formula	space group	case	method	remark	result
CaPdAg	No. 74	keeping the CaPdCu lattice	r2SCAN+rVV10+SOC	-	electronic DOS in a window of about ±0.2 eV centered on the Fermi energy 0.274 states/eV per atom
HfMnPdRh	No. 216	-	DFT (r2SCAN)	-	ρ 11.38 g/cm³; mean distance to the closest neighbouring atom 2.758 angstrom; unit cell dimension a 6.369 angstrom; mean bond length between the Pd site and its 8 nearest neighbours 2.758 angstrom
MgLaNi₂P₂	No. 164	-	MS0	-	electronic DOS in a window of about ±0.2 eV centered on the Fermi energy 0.433 states/eV per atom
MgAu₂SnTe₄	No. 82	-	HISS	-	calculated Eg 0.51 eV
Sn₄S₆TeSe	No. 6	-	r2SCAN+D3(BJ)	-	ρ 4.858 g/cm³; mean distance to the closest neighbouring atom 2.611 angstrom; unit cell dimension a 6.453 angstrom; unit-cell edge length b 3.743 angstrom; cell parameter along the c axis 12.37 angstrom; lattice angle β of the conventional cell 90.01 °
CsRb₃TlBr₅	No. 1	-	DFT (PBEsol)	doubtful	effective mass of electrons 0.62 m0
Mg₄AgCu	No. 97	-	DFT (PBEsol)	-	bulk resistivity at room temperature 4.7 uOhm cm
K₂NaRhF₆	No. 225	-	DFT (LDA)	-	effective mass of electrons 1.72 m0
Ba2CaSiO5	P-42m	-	DFT (PBEsol)	doubtful: the cell and its end members may not have kept one structure	enthalpy of mixing ΔH_mix from the P4̄3m end members Ba₃SiO₅ and Ca₃SiO₅ 53.92 meV atom⁻¹
CaAlAs	No. 139	-	DFT (r2SCAN)	-	lowest Γ-point phonon frequency excluding acoustic modes (imaginary reported as negative) 38.78 1/cm
CaAlGa3O7	P1	-	DFT (LDA)	doubtful: it includes the strain energy of another functional's geometry	enthalpy of mixing ΔH_mix from the C2/c end members CaGa₄O₇ and CaAl₄O₇ 2.786 meV atom⁻¹
Cs₂Rb₆TeSe₃	No. 42	-	DFT (PBEsol)	-	E_f -1.04 eV/atom
Ba₂TiNbO₆	No. 225	external pressure of 4 GPa	DFT (LDA)	-	calculated Eg 0.00 eV
MgCdZnSe₂S	No. 1	-	hybrid DFT (HSE06)	-	compression modulus 57 GPa
BaPtSn2Si	I4mm	-	hybrid DFT (HSE06)	-	aggregate shear-wave velocity VS 2.387 km/s; Debye temperature from elastic wave velocities 272.8 K
Pd5Ag3	Cmmm	+0.8% uniaxial strain along [010]	PET-OMAD-S (machine-learned potential)	without LO-TO splitting	highest optical phonon frequency at Γ 211 1/cm